Simulation summary

tetragonal CaNiO2 (P4/mmm, tetragonal) by HSE06 (remark: doubtful) → theoretical band gap 1.61 eV